At the rev-vdW-DF2 level, AlI3 adsorbed on Al/Sc-terminated Al3Sc(111) precovered with 3.0 (Cp) per nm² (2.03 nm² cell) (remark: an adsorbed state may be short-lived; may include a further rebuilding of the surface) shows a closest I(ads)–Sc(surf) contact of 3.11 Å and a longest aluminum-iodine bond length in the adsorbate of 2.71 Å.